DFT results

At the ωB97M-V//ωB97X-D3(BJ) level, the gas-phase dissociation Bi(OMe)2⁺ → Bi(OMe)⁺ + OCH3 (remark: not checked against measurements) shows a ΔE_diss(0 K) of 2.59 eV.

At the ωB97M-V//ωB97X-D3(BJ) level, the SnH3 + I⁺ dissociation channel of isolated SnH3I⁺ (remark: not checked against measurements) shows a ΔE_diss(0 K) of 3.91 eV.

At the ωB97M-V//ωB97X-D3(BJ) level, the gas-phase reaction P(SiH3)⁻ → P + SiH3⁻ (remark: not checked against measurements) shows a ΔE_diss(0 K) of 2.92 eV.

At the ωB97M-V//ωB97X-D3(BJ) level, the gas-phase dissociation AcOMe⁺ → OAc + CH3⁺ (parent molecule: methyl acetate) (remark: not checked against measurements) shows a ΔE_diss(0 K) of 3.45 eV.

At the ωB97M-V//ωB97X-D3(BJ) level, the gas-phase dissociation SnEt3⁻ → SnEt2 + C2H5⁻ (remark: not checked against measurements) shows a ΔE_diss(0 K) of 3.39 eV.

At the ωB97M-V//ωB97X-D3(BJ) level, the gas-phase dissociation Hf(CH2Ph)Cl3⁺ (rearranged) → HfCl3⁺ + CH2Ph (remark: not checked against measurements) shows a ΔE_diss(0 K) of 3.23 eV.

At the ωB97M-V//ωB97X-D3(BJ) level, the Cd + H⁻ dissociation channel of gas-phase CdH⁻ (remark: not checked against measurements) shows a ΔE_diss(0 K) of 1.04 eV.

According to ωB97M-V//ωB97X-D3(BJ), the gas-phase dissociation Cu(acac)(CNMe)⁺ → Cu(CNMe)⁺ + acac (CNMe: methyl isocyanide, acac: acetylacetonato) (remark: not checked against measurements; the double hybrid and the other functionals disagree) has a ΔE_diss(0 K) of 2.86 eV.

At the ωB97M-V//ωB97X-D3(BJ) level, the SnH2I + I⁺ dissociation channel of isolated SnH2I2⁺ (remark: not checked against measurements) shows a ΔE_diss(0 K) of 3.78 eV.

According to ωB97M-V//ωB97X-D3(BJ), the gas-phase dissociation GaCl2(NHtBu)⁻ → GaCl(NHtBu)⁻ + Cl (remark: not checked against measurements) has a ΔE_diss(0 K) of 3.15 eV.

At the ωB97M-V//ωB97X-D3(BJ) level, the dissociation of ScH2⁻ into ScH⁻ and H in the gas phase (remark: not checked against measurements; spin-contaminated) shows a ΔE_diss(0 K) of 2.76 eV.

At the ωB97M-V//ωB97X-D3(BJ) level, the reaction B(PH3)⁺(g) → B⁺(g) + PH3(g) (remark: not checked against measurements) shows a ΔE_diss(0 K) of 1.93 eV.

At the ωB97M-V//ωB97X-D3(BJ) level, the gas-phase dissociation Si(tBu)F2⁺ → Si(tBu)F + F⁺ (remark: not checked against measurements) shows a ΔE_diss(0 K) of 15.34 eV.

According to ωB97M-V//ωB97X-D3(BJ), the gas-phase dissociation SOCl⁻ → SO⁻ + Cl (remark: not checked against measurements; a ground state's spin is unsure) has a ΔE_diss(0 K) of 3.06 eV.

According to ωB97M-V//ωB97X-D3(BJ), anion dissociation (CF2Br⁻ → CFBr + F⁻, gas phase) (remark: not checked against measurements) has a ΔE_diss(0 K) of 2.98 eV.

At the ωB97M-V//ωB97X-D3(BJ) level, Mo(CO)5(PH3)⁻(g) → Mo(CO)4(PH3)⁻(g) + CO(g) (remark: not checked against measurements; the ion is at best metastable) shows a ΔE_diss(0 K) of 0.48 eV.

According to ωB97M-V//ωB97X-D3(BJ), the reaction RuF(NH2)⁺(g) → RuF(g) + NH2⁺(g) (remark: not checked against measurements) has a ΔE_diss(0 K) of 5.60 eV.

According to ωB97M-V//ωB97X-D3(BJ), the gas-phase dissociation TiCl3(acac)⁺ → TiCl2(acac)⁺ + Cl (acac: acetylacetonato) (remark: not checked against measurements) has a ΔE_diss(0 K) of 0.89 eV.

According to ωB97M-V//ωB97X-D3(BJ), the dissociation of WO2I2⁻ into WO2I⁻ and I in the gas phase (remark: not checked against measurements; includes a large, rough spin-orbit shift; spin-contaminated) has a ΔE_diss(0 K) of 3.05 eV.

At the ωB97M-V//ωB97X-D3(BJ) level, the gas-phase dissociation RuI(CO)3⁺ → Ru(CO)3⁺ + I (remark: not checked against measurements) shows a ΔE_diss(0 K) of 1.78 eV.

At the ωB97M-V//ωB97X-D3(BJ) level, the gas-phase dissociation AlH3(PMe3)⁺ (in loosely held pieces) → AlH3⁺ + PMe3 (remark: not checked against measurements) shows a ΔE_diss(0 K) of 3.58 eV.

According to ωB97M-V//ωB97X-D3(BJ), the gas-phase dissociation BH3(thf)⁻ (in loosely held pieces) → BH2(thf)⁻ (as loosely held pieces) + H (thf: tetrahydrofuran) (remark: not checked against measurements; a ground state's spin is unsure; the ion is at best metastable; a dipole-bound anion wouldn't show in this basis) has a ΔE_diss(0 K) of 4.30 eV.

According to ωB97M-V//ωB97X-D3(BJ), the gas-phase dissociation Mo(allyl)(CO)2⁻ → Mo(CO)2 + allyl⁻ (remark: not checked against measurements; a ground state's spin is unsure) has a ΔE_diss(0 K) of 4.17 eV.

At the ωB97M-V//ωB97X-D3(BJ) level, the gas-phase dissociation Ti(allyl)Cl3⁺ (rearranged) → Ti(allyl)Cl2 + Cl⁺ (remark: not checked against measurements) shows a ΔE_diss(0 K) of 7.84 eV.

According to ωB97M-V//ωB97X-D3(BJ), the gas-phase dissociation MoO2(OMe)2⁻ → MoO2(OMe)⁻ + OCH3 (remark: not checked against measurements) has a ΔE_diss(0 K) of 3.59 eV.

According to ωB97M-V//ωB97X-D3(BJ), the gas-phase dissociation Zr(OMe)3(SMe)⁻ → Zr(OMe)3⁻ + SMe (remark: not checked against measurements; the ion is at best metastable; a dipole-bound anion wouldn't show in this basis) has a ΔE_diss(0 K) of 3.27 eV.

At the ωB97M-V//ωB97X-D3(BJ) level, the dissociation of NiOF⁻ into NiO⁻ and F in the gas phase (remark: not checked against measurements; a ground state's spin is unsure) shows a ΔE_diss(0 K) of 6.30 eV.

According to ωB97M-V//ωB97X-D3(BJ), the gas-phase dissociation ZnH(OSiMe3)⁻ → ZnH⁻ + OSiMe3 (remark: not checked against measurements) has a ΔE_diss(0 K) of 3.76 eV.

At the ωB97M-V//ωB97X-D3(BJ) level, anion dissociation (Ga(O)H⁻ → GaO + H⁻, gas phase) (remark: not checked against measurements) shows a ΔE_diss(0 K) of 2.91 eV.

At the ωB97M-V//ωB97X-D3(BJ) level, the gas-phase dissociation AsH2(NCO)⁺ → AsH(NCO) + H⁺ (remark: not checked against measurements) shows a ΔE_diss(0 K) of 6.76 eV.

At the ωB97M-V//ωB97X-D3(BJ) level, the gas-phase dissociation TaF5(NMe3)⁺ (in loosely held pieces) → TaF4(NMe3)⁺ + F (remark: not checked against measurements) shows a ΔE_diss(0 K) of 3.48 eV.

At the ωB97M-V//ωB97X-D3(BJ) level, the gas-phase dissociation Hf(SiMe3)(OMe)3⁻ → Hf(OMe)3 + SiMe3⁻ (remark: not checked against measurements; the ion is at best metastable; a dipole-bound anion wouldn't show in this basis) shows a ΔE_diss(0 K) of 1.57 eV.